Computed values

With r2SCAN on HSE06 geometries, we obtain for Al on Zr's site next to Ti on Hf's site in HfZrO4 [Pc] (polar orthorhombic phase, Hf and Zr in alternate (001) planes, charge 0, spin 1/2, about C1 symmetry, nucleus: Zr with 7 O at 2.03 to 2.46 Å, 2.46 Å from the atom with the most spin) (remark: a lower, rearranged state exists) a ⁹¹Zr nuclear quadrupole coupling constant (NQCC) of -34.5 MHz and a spin-up minus spin-down electron count in the atom's Voronoi cell of -0.008 electrons. Calculations on a defect pair of Al at the Zr position and a H interstitial defect in baddeleyite (zirconia) (charge +1, spin 1/2, about C1 symmetry, nucleus: Zr with 7 O at 2.02 to 2.33 Å, 2.14 Å from the atom with the most spin) with HSE06 hybrid DFT (remark: a lower, rearranged state exists) yield a ⁹¹Zr nuclear quadrupole coupling constant (NQCC) of -27.5 MHz, an EFG asymmetry (V$_{xx}$ − V$_{yy}$)/V$_{zz}$ of 0.16, a spin-up minus spin-down electron count in the atom's Voronoi cell of -0.016 electrons, a PAW-sphere s spin population of the atom of -0.003 electrons, a p-orbital spin population in the atom's PAW sphere of -0.001 electrons and an integrated d spin density inside the atomic PAW sphere of -0.012 electrons.